Simulation summary

| Formula | Case | Theory | Remark | Electric quadrupole coupling constant C_Q of the O-17 nucleus [MHz] | Electric-field-gradient (EFG) asymmetry η |
|---|---|---|---|---|---|
| amorphous In-Zn oxide (In:Zn = 2:1) | O atom (bonded to 3 In and 1 Zn at 1.89 to 2.53 Å), defect-free, quenched sample 7 | r²SCAN | such values missed their lab check; a learned potential made the glass | -2.03 | 0.76 |